DFT results

ZrSnPt2Se8 [P1]
functional: OFR2
CBM effective mass: 0.69 m0

orthorhombic YInPt2O7 (yttrium indium platinum oxide) [Imma]
functional: r²SCAN+rVV10
CBM effective mass: 1.80 m0

monoclinic C2H4N2S2 [P2_1/c], at 2 GPa
functional: HSE06+D3(BJ)
remark: doubtful
CBM effective mass: 1.44 m0

post-aragonite CaCO3 [Pmmn], at 6 GPa
functional: r²SCAN
remark: doubtful
CBM effective mass: 1.81 m0